Compound  Space group  System  Functional  Strain normal to the (0001) plane [%]
LaAuSn  #186  under biaxial strain of +1% in the (0001) plane  r2SCAN meta-GGA  -1.494
InGa$_4$P$_3$Sb$_2$  #160  under biaxial strain of +3% in the (0001) plane  r2SCAN meta-GGA  -1.320
TaMoSe$_2$Te$_2$  #156  under biaxial strain of +1.6% in the (0001) plane  r²SCAN+rVV10  -0.649
TeS$_2$  #164  under biaxial strain of -3% in the (0001) plane  r²SCAN+D3(BJ)  2.508
Sr2AsCl  R-3m  +3% biaxial strain in the (0001) plane  r2SCAN meta-GGA  -2.887
Mo$_4$S$_3$SeTe$_4$  #156  under biaxial strain of -0.8% in the (0001) plane  r²SCAN+rVV10  0.378
B$_3$P$_2$Sb  #156  under biaxial strain of -1.5% in the (0001) plane  r2SCAN meta-GGA  0.334
CuSc$_2$O  #160  under biaxial strain of +3% in the (0001) plane  r2SCAN meta-GGA  -2.409
SnGe3  R3m  +0.5% biaxial strain in the (0001) plane  r2SCAN meta-GGA  -0.203
SiGe  R-3m  -0.75% biaxial strain in the (0001) plane  r2SCAN meta-GGA  0.271
Ga2AlP3  P3m1  +2% biaxial strain in the (0001) plane  r2SCAN meta-GGA  -0.852
HfZrPtSe$_6$  #156  under biaxial strain of -1% in the (0001) plane  r²SCAN+rVV10  0.751